Q: What does PBEsol on HSE06 geometries give for Cr on Mg's site in MgO in Fm-3m (charge 0, spin 2, about D4h symmetry, nucleus: Mg with 6 O at 2.05 to 2.11 Å, 4.23 Å from the atom with the most spin, mean of 4 alike)?
A: The ²⁵Mg nuclear quadrupole coupling constant is -2.82 MHz and the spin-up minus spin-down electron count in the atom's Voronoi cell is 0.005 electrons.

Task: estimate the r2SCAN ΔSCF result for the S_N–Be_B center in BN in F4̄3m, #216 (charge 0, atom: S with 3 B at 1.77 Å and 1 Be at 1.85 Å, part of the defect) (remark: such values missed their lab check, which had only other elements).
Answer: S 2p core-level shift with respect to S_N in the +1 charge state -1.45 eV, S 2p initial-state CLS vs. S_N (q = +1) -1.56 eV and final-state component of the S 2p CLS (vs. S_N with q = +1) 0.11 eV